| Crystal | System | Theory | Remark | Result |
|---|---|---|---|---|
| free-standing (001) slab of polar orthorhombic (Pca21) Hf0.5Zr0.5O2 with 6 cation layers | polar axis c, Hf and Zr in alternate planes, 1×2 cell, with 2 × (OH⁻ added on the positive face and H⁺ added on the negative face), doped with 1 Mg for Hf and 1 O vacancy per 53 Å² cell, dopants in the outermost cation layer at the polarization's negative face | r2SCAN+rVV10 | not checked against measurements; includes a lasting rearrangement of the host | ΔE_sol for host + rock-salt MgO → Mg-doped host + monoclinic HfO2 -0.183 eV per Mg |
| a free-standing (01-12) film of 8 cation layers cut from α (corundum, R-3c) Al2O3 | indexed on a 4.8 × 4.8 × 13.0 Å cell, 2×2 cell, bare, doped with 2 Mg for Al and 1 O vacancy per 97 Å² cell, dopants in the second cation layer | r2SCAN on r2SCAN+rVV10 geometries | not checked against measurements; includes a move of the O vacancy to the surface | solution energy (taking up rock-salt MgO and giving off corundum) 0.657 eV per Mg; change in vacuum-level offset upon doping (face nearer the dopants minus far face) -0.19 eV |
| a free-standing (110) film of 6 cation layers cut from rutile (P42/mnm) TiO2 | 2×1 cell, bare, doped with 1 Mg for Ti and 1 O vacancy per 38 Å² cell, dopants in the outermost cation layer | LDA on r2SCAN+rVV10 geometries | not checked against measurements | solution energy (taking up rock-salt MgO and giving off rutile TiO2) 1.032 eV per Mg; change in vacuum-level offset upon doping (face nearer the dopants minus far face) -0.54 eV |